Simulation summary

Formula, System, Theory, Remark, "Infrared intensity (per cell, field normal to the surface) [km/mol]"
low-cristobalite SiO₂(101) (single-silanol coverage: 4.9 nm⁻²), "band of the antisymmetric C-H stretch of CH3 bonded to Si (6 modes per cell) at the reacting site before the step O-SiMe3* + MgCp2 → O-Mg(C5H5)* + Si(C5H5)Me3 (earlier: SiMe3(NMe2) binds at O-H and loses NMe2 as HNMe2), in-plane cell area of 1.6 nm²", r2SCAN+rVV10, not checked against measurements, 16